First-principles data

crystal & space group & system & method & result & measured \\
\hline
sphalerite (ZnS) & - & point defect Cr$_\text{Zn}$, sublattice concentration 1/16 & HSE06 & calculated largest energy gap near the Fermi level 1.177 eV; calculated energy of the lowest unoccupied state relative to the highest occupied state 1.077 eV; total spin magnetic moment of the cell 4 μ_B; maximum local spin moment 3.606 μ_B & undoped ZnS (β, F-43m): band gap = 3.54 eV (300 K) \\
HfPt$_4$S$_4$Se$_6$ & Cm & - & rVV10 & calculated largest energy gap near the Fermi level 0.219 eV; calculated energy of the lowest unoccupied state relative to the highest occupied state 0.219 eV & - \\
BaSc$_2$O$_4$ & I4$_1$/amd & point defect Br$_\text{O}$, sublattice concentration 1/16 & HSE06 & calculated largest energy gap near the Fermi level 3.308 eV; calculated energy of the lowest unoccupied state relative to the highest occupied state 1.054 eV; total spin magnetic moment of the cell 1 μ_B; maximum local spin moment 0.183 μ_B & - \\
KLaGeS$_4$ & P2$_1$ & point defect Vac$_\text{S}$ (q = 0) (site 4 of 4), 28-site supercell & PBEsol0 & calculated largest energy gap near the Fermi level 3.787 eV; calculated energy of the lowest unoccupied state relative to the highest occupied state 3.787 eV & undoped KLaGeS4 (monoclinic, P21): band gap = 3.4 eV \\